Calculations on BaPdP (space group P-6m2) with DFT (r2SCAN) yield a resistivity times mean free path, ρλ (in the basal plane) of 12.64 10⁻¹⁶ Ω m² and a resistivity times mean free path, ρλ (along c) of 170.0 10⁻¹⁶ Ω m². Calculations on tetragonal Hf$_{2}$Ir (space group No. 139) with DFT (r2SCAN) yield a resistivity times mean free path, ρλ (in the basal plane) of 16.38 10⁻¹⁶ Ω m² and a resistivity times mean free path, ρλ (along c) of 12.79 10⁻¹⁶ Ω m². With DFT-PBEsol, we obtain for Cu3Rh2Pt (space group P3m1) a resistivity times mean free path, ρλ (in the basal plane) of 5.553 10⁻¹⁶ Ω m², a resistivity times mean free path, ρλ (along c) of 10.27 10⁻¹⁶ Ω m², a Poisson's ratio (Hill average) of 0.319, a longitudinal speed of sound in a polycrystal of 5.239 km/s, a transverse speed of sound in a polycrystal of 2.699 km/s and an elastic Debye temperature of 383.6 K. With DFT-PBEsol, we obtain for tetragonal Y$_{2}$NiCuC (space group No. 123) a resistivity times mean free path, ρλ (in the basal plane) of 16.58 10⁻¹⁶ Ω m², a resistivity times mean free path, ρλ (along c) of 7.727 10⁻¹⁶ Ω m², a Poisson's ratio (Hill average) of 0.295, a longitudinal speed of sound in a polycrystal of 5.513 km/s, a transverse speed of sound in a polycrystal of 2.973 km/s and an elastic Debye temperature of 382.8 K. Calculations on RhPd (space group P-3m1) with DFT (r2SCAN) yield a resistivity times mean free path, ρλ (in the basal plane) of 5.120 10⁻¹⁶ Ω m² and a resistivity times mean free path, ρλ (along c) of 6.785 10⁻¹⁶ Ω m². With DFT-PBEsol, we obtain for trigonal YGa$_{2}$Si$_{2}$ (space group No. 164) a resistivity times mean free path, ρλ (in the basal plane) of 14.85 10⁻¹⁶ Ω m², a Poisson's ratio (Hill average) of 0.286, a longitudinal speed of sound in a polycrystal of 5.293 km/s, a transverse speed of sound in a polycrystal of 2.899 km/s and an elastic Debye temperature of 357.0 K. With DFT-PBEsol, we obtain for EuGe2-type BaSi$_{2}$ a resistivity times mean free path, ρλ (in the basal plane) of 18.58 10⁻¹⁶ Ω m² and a resistivity times mean free path, ρλ (along c) of 26.65 10⁻¹⁶ Ω m². With DFT-PBEsol, we obtain for tetragonal ZrZn$_{2}$Ge (space group No. 139) a resistivity times mean free path, ρλ (in the basal plane) of 13.41 10⁻¹⁶ Ω m² and a resistivity times mean free path, ρλ (along c) of 12.46 10⁻¹⁶ Ω m². Calculations on tetragonal Mg$_{2}$LiNi (space group No. 123) (cell parameters taken from Mg$_{2}$PdNi) with DFT-PBEsol yield a resistivity times mean free path, ρλ (in the basal plane) of 8.761 10⁻¹⁶ Ω m² and a resistivity times mean free path, ρλ (along c) of 10.37 10⁻¹⁶ Ω m². With DFT-PBEsol, we obtain for tetragonal BaCaRh$_{2}$Ge$_{2}$ (space group No. 99) a resistivity times mean free path, ρλ (in the basal plane) of 22.52 10⁻¹⁶ Ω m², a resistivity times mean free path, ρλ (along c) of 15.60 10⁻¹⁶ Ω m², a Poisson's ratio (Hill average) of 0.204, a longitudinal speed of sound in a polycrystal of 3.463 km/s, a transverse speed of sound in a polycrystal of 2.112 km/s and an elastic Debye temperature of 243.7 K. With DFT (r2SCAN), we obtain for tetragonal PtRhAl$_{2}$ (space group No. 139) a resistivity times mean free path, ρλ (in the basal plane) of 18.01 10⁻¹⁶ Ω m² and a resistivity times mean free path, ρλ (along c) of 6.438 10⁻¹⁶ Ω m². Calculations on rhombohedral MgTaN$_{2}$ (space group No. 166) with SG4 yield a resistivity times mean free path, ρλ (in the basal plane) of 8.138 10⁻¹⁶ Ω m² and a resistivity times mean free path, ρλ (along c) of 36.55 10⁻¹⁶ Ω m². Calculations on tetragonal Cu$_{2}$AgZn (space group No. 99) with DFT-PBEsol yield a resistivity times mean free path, ρλ (in the basal plane) of 7.132 10⁻¹⁶ Ω m² and a resistivity times mean free path, ρλ (along c) of 7.954 10⁻¹⁶ Ω m². Calculations on tetragonal Ta$_{2}$InAl (space group No. 119) (cell parameters taken from Zr$_{2}$InAl) with DFT-PBEsol yield a resistivity times mean free path, ρλ (in the basal plane) of 18.62 10⁻¹⁶ Ω m² and a resistivity times mean free path, ρλ (along c) of 7.945 10⁻¹⁶ Ω m². With DFT-PBEsol, we obtain for fcc Au (+1.5% axial strain along [111] at fixed cross-section) a resistivity times mean free path, ρλ (in the basal plane) of 8.382 10⁻¹⁶ Ω m², a resistivity times mean free path, ρλ (along c) of 8.516 10⁻¹⁶ Ω m², an energy relative to the unstrained cell of 2.040 meV/atom and a uniaxial stress, positive in tension of 2.737 GPa. Calculations on MoNi (space group P4/mmm) with MS-B86bl yield a resistivity times mean free path, ρλ (in the basal plane) of 4.917 10⁻¹⁶ Ω m² and a resistivity times mean free path, ρλ (along c) of 7.841 10⁻¹⁶ Ω m². Calculations on tetragonal AuAg$_{3}$ (space group No. 139) with DFT (r2SCAN) yield a resistivity times mean free path, ρλ (in the basal plane) of 9.849 10⁻¹⁶ Ω m² and a resistivity times mean free path, ρλ (along c) of 9.241 10⁻¹⁶ Ω m². With DFT-PBEsol, we obtain for tetragonal Nb$_{2}$Zn (space group No. 139) a resistivity times mean free path, ρλ (in the basal plane) of 15.55 10⁻¹⁶ Ω m², a resistivity times mean free path, ρλ (along c) of 7.763 10⁻¹⁶ Ω m², a Poisson's ratio (Hill average) of 0.322, a longitudinal speed of sound in a polycrystal of 5.499 km/s, a transverse speed of sound in a polycrystal of 2.819 km/s and an elastic Debye temperature of 370.4 K. Calculations on hexagonal TiPdGe (space group No. 187) with DFT (LDA) yield a resistivity times mean free path, ρλ (in the basal plane) of 31.50 10⁻¹⁶ Ω m² and a resistivity times mean free path, ρλ (along c) of 8.265 10⁻¹⁶ Ω m². Calculations on hexagonal HfPtZn$_{4}$ (space group No. 191) with DFT-PBEsol yield a resistivity times mean free path, ρλ (in the basal plane) of 18.89 10⁻¹⁶ Ω m², a resistivity times mean free path, ρλ (along c) of 12.85 10⁻¹⁶ Ω m², a Poisson's ratio (Hill average) of 0.314, a longitudinal speed of sound in a polycrystal of 4.387 km/s, a transverse speed of sound in a polycrystal of 2.284 km/s and an elastic Debye temperature of 309.3 K. Calculations on tetragonal YAgNiB$_{2}$C (space group No. 119) with DFT-PBEsol yield a resistivity times mean free path, ρλ (in the basal plane) of 9.631 10⁻¹⁶ Ω m², a resistivity times mean free path, ρλ (along c) of 15.28 10⁻¹⁶ Ω m², a Poisson's ratio (Hill average) of 0.329, a longitudinal speed of sound in a polycrystal of 6.216 km/s, a transverse speed of sound in a polycrystal of 3.142 km/s and an elastic Debye temperature of 458.6 K. With optB86b-vdW, we obtain for In (space group I4/mmm) a resistivity times mean free path, ρλ (in the basal plane) of 7.402 10⁻¹⁶ Ω m² and a resistivity times mean free path, ρλ (along c) of 7.475 10⁻¹⁶ Ω m². With DFT-PBEsol, we obtain for tetragonal YTiHfIr$_{2}$ (space group No. 119) a resistivity times mean free path, ρλ (in the basal plane) of 15.22 10⁻¹⁶ Ω m², a resistivity times mean free path, ρλ (along c) of 16.99 10⁻¹⁶ Ω m², a Poisson's ratio (Hill average) of 0.397, a longitudinal speed of sound in a polycrystal of 4.132 km/s, a transverse speed of sound in a polycrystal of 1.709 km/s and an elastic Debye temperature of 212.0 K. With SOGGA, we obtain for rhombohedral BaLiCu$_{2}$ (space group No. 160) a resistivity times mean free path, ρλ (in the basal plane) of 14.74 10⁻¹⁶ Ω m² and a resistivity times mean free path, ρλ (along c) of 26.86 10⁻¹⁶ Ω m².